{"compound": "Ge2SiSe6", "space_group": "C2/c, no. 15", "method": "HSE06", "computed Eg [eV]": 2.24}
{"compound": "Cd2Ta2O7", "space_group": "Fd-3m", "system": "start: r²SCAN", "observed": "band gap = 3.35 eV", "method": "GW (G0W0@r²SCAN)", "computed Eg [eV]": 3.81}